Simulation summary

formula; symmetry; system; method; remark; result
Ge1 K2 Mg1 S4 (100); I4̄2m, no. 121; 3.8 Å film; WC; -; ionisation energy 5.83 eV
Cu1 Pd1 Sc1 Sn1; F4̄3m, no. 216; -; PET-MAD-S 1.6 (machine-learned potential); -; mean atomic volume 16.8 Å^3/atom
Sr5 Tl3; Fmmm, no. 69; neutral vacancy on the strontium sublattice (site 1 of 3), 32-atom cell; DFT-HSE06; -; average DOS within approximately ±0.4 eV of the Fermi level 0.844 states/eV per atom
Fe4Pd3Pt2; Imm2; -; DFT-HSE06; doubtful: it includes the strain energy of another functional's geometry; energy of mixing ΔE_mix (reference states: Fe₄Pd₅ and Fe₄Pt₅, both in space group I4/mmm) -25.30 meV atom⁻¹
Ga4Al2N5P; Cm; C substituting for P, 1 in 6; DFT-PBEsol; doubtful; ΔE_sub -0.06 eV
HfVZrCrN4; Pmm2; -; PET-OMat-S (machine-learned potential); -; enthalpy of formation -1.25 eV atom⁻¹
Mg1 O3 Sn2; Pmn2₁, no. 31; -; DFT-HSE06; -; "strong optical absorption onset E_onset at 10 μm⁻¹ 2.515 eV; reflectivity at 589 nm 19.64 %; index of refraction n for 589 nm light 2.592; 589 nm extinction coefficient 0.019; index of refraction n for 193 nm light 1.563; 193 nm extinction coefficient 0.842"
lithium hafnium chloride (Li₂HfCl₆); -; substitutional selenium on the chlorine site in a sheet, 1 in 24; HSE12s; -; ionisation energy 7.42 eV
Bi1 Ru1 Sc2 (110); P4/mmm, no. 123; 4.6 Å film; EV93; -; average DOS within approximately ±0.2 eV of the Fermi level 0.821 states/eV per atom
Pt3 Se4 Te2; -; substitutional indium on the platinum site (next to 3 Se and 3 Te) in a sheet, 1 in 9; MS2; doubtful; work function 5.11 eV
Rh3PtAl4; Pmmm; -; DFT-r2SCAN; doubtful: the k-mesh, or the interpolation on it, may be too coarse; "unit cell dimension a 3.205 Å; b 4.108 Å; lattice parameter c 8.219 Å"
Au3 La1 Sr1; Cmcm, no. 63; -; r2SCAN+SOC; doubtful: it includes the strain energy of another functional's geometry; enthalpy of formation -0.85 eV atom⁻¹
Ga6 Rh1 Sr2 (101̄0); P3̄m1, no. 164; 20.8 Å film; DFT-r2SCAN; doubtful: it includes the strain energy of another functional's geometry; γ_surf 0.54 J/m2
Bi1 Nb2 Sb1 Si2; P4mm, no. 99; -; DFT-HSE06; -; average DOS within approximately ±0.4 eV of the Fermi level 0.187 states/eV per atom
Ba2 In1 P1 Pb1 (010); P2₁/m, no. 11; 9.5 Å film; DFT-PBEsol; -; ionisation energy 3.27 eV
Ti2TaAl9; Fmmm; neutral H interstitial, 36-atom cell, from the pure elements; r2SCAN+rVV10; doubtful: it includes the strain energy of another functional's geometry; E_form 0.17 eV
Br2 Cl4 K1 Mo1 Rb1; C2, no. 5; -; DFT-HSE06; -; "crystal density 3.112 g/cm^3; nearest-neighbor distance averaged over all atoms 2.667 Å; unit cell dimension a 10.08 Å; b 10.15 Å; lattice parameter c 7.437 Å; lattice parameter β (conventional cell) 132.9 °"
N5 Sc1 Zr4 (110); I4/m, no. 87; 20.3 Å film; DFT-HSE06; -; work function 2.09 eV
RhGaSb; F-43m; neutral Ga-on-Sb antisite, 24-atom cell, from the pure elements; PET-OMAD-S (machine-learned potential); -; E_form 0.03 eV
Hg1 Te3 Zn2; Pm, no. 6; substitutional gallium on the zinc site (site 4 of 4), 1 in 8; MS-B86bl; doubtful: it includes the strain energy of another functional's geometry; ΔE_sub 0.86 eV
sodium hexachlorozirconate (Na₂ZrCl₆); R3̄, no. 148; free-standing 2D crystal, 3 layers; r2SCAN+D3(BJ); -; cleavage energy Ecl 0.19 J/m2
Al1 Mg1 Y1; P6₃/mmc, no. 194; -; DFT-r2SCAN; -; "unit cell dimension a 5.072 Å; lattice parameter c 6.174 Å; crystal density 3.384 g/cm^3; nearest-neighbor distance averaged over all atoms 2.981 Å; shortest interatomic distance d_min 2.928 Å"
Ga1 Ge1 Pt2 Y1 (100); P4/nmm, no. 129; 4.1 Å film; r2SCAN+SOC; -; work function 3.80 eV
P1 Pd6 Sn2; P31m, no. 157; neutral vacancy on the palladium sublattice (10-fold site), 27-atom cell, from the pure elements; N12; doubtful: it includes the strain energy of another functional's geometry; E_form 1.80 eV